HSE run on (100) Fe2Y3B2N3 surface in I4/mmm, d_slab = 3.4 Å finished: electronic DOS in a window of about ±0.2 eV centered on the Fermi energy = 0.273 states/eV per atom, largest on-site spin moment = 2.885 μB
r²SCAN run on AgAuPdY in I-4m2 finished: electronic DOS in a window of about ±0.2 eV centered on the Fermi energy = 0.484 states/eV per atom, mean Fermi velocity ⟨vF⟩ = 4.885 10⁵ m/s
HSE run on (100) GaPdRuZr surface in I-4m2, d_slab = 8.4 Å finished: electronic DOS in a window of about ±0.2 eV centered on the Fermi energy = 0.418 states/eV per atom
HSE run on (100) Al6GaAg2 surface in C2/m, d_slab = 4.2 Å (remark: doubtful) finished: electronic DOS in a window of about ±0.2 eV centered on the Fermi energy = 0.494 states/eV per atom